DFT results

CrCu3Se4 [P-43m]
functional: WC
DOS near E_F (about ±0.4 eV): 0.333 states/eV per atom
spin polarization P close to the Fermi level: 87.10 %
highest spin magnetic moment among all atomic sites: 1.251 Bohr magnetons

Ta4Pd3Pt3 [Cmmm]
functional: vdW-DF2
DOS near E_F (about ±0.4 eV): 0.786 states/eV per atom
excess enthalpy over a mechanical mixture of I4/mmm Ta2Pd3 and I4/mmm Ta2Pt3: -13.54 meV/atom

Ba2Mg2AlGa5 [C222]
functional: LDA
DOS near E_F (about ±0.4 eV): 0.354 states/eV per atom
excess enthalpy over a mechanical mixture of I-4m2 BaMgGa3 and I-4m2 BaMgAl3: -21.81 meV/atom

ordered Zr0.75Ti0.25Se0.5Te1.5 [P2/m], +1% biaxial strain parallel to (001)
functional: mBEEF
DOS near E_F (about ±0.4 eV): 0.291 states/eV per atom

ordered Hf0.5Zr0.5O [P321]
functional: LAK
DOS near E_F (about ±0.4 eV): 0.037 states/eV per atom
excess enthalpy over a mechanical mixture of P-62m ZrO and P-62m HfO: 4.110 meV/atom

Cd7Se4Te3 [R3m]
functional: LDA
DOS near E_F (about ±0.4 eV): 0.342 states/eV per atom

InGaAlSbP4 [Pm]
functional: PBEsol
DOS near E_F (about ±0.4 eV): 0.150 states/eV per atom
highest Gamma-point phonon wavenumber of the calculated cell: 399.9 cm⁻¹

WFe2ScN [P4/mmm]
functional: TM
DOS near E_F (about ±0.4 eV): 0.661 states/eV per atom
highest spin magnetic moment among all atomic sites: 1.898 Bohr magnetons